First-principles data

According to PBE+D3(BJ), VHfS4 (C2/m, No. 12) has a volume of 19.0 Å³ per atom.